Computed values

DFT (r2SCAN) run on Tl2HfF6 (space group F-43m) finished: density = 5.67 g/cc, E_compound − E_competing phases = 75 meV atom⁻¹, cohesion energy = 4.86 eV per atom
DFT (r2SCAN) run on Li2ZnSi2 (space group I4_1/amd) finished: density = 3.03 g/cc, cohesion energy = 2.99 eV per atom, density of states at the Fermi level = 0.057 per eV per atom
DFT (r2SCAN) run on ThWO4(TeO3) (space group P2_1/c) finished: density = 8.01 g/cc, E_compound − E_competing phases = -7 meV atom⁻¹, cohesion energy = 6.13 eV per atom
DFT (r2SCAN) run on HfZr2B2C2 (space group R-3m) finished: density = 8.22 g/cc, E_compound − E_competing phases = 34 meV atom⁻¹, cohesion energy = 7.50 eV per atom, density of states at the Fermi level = 0.15 per eV per atom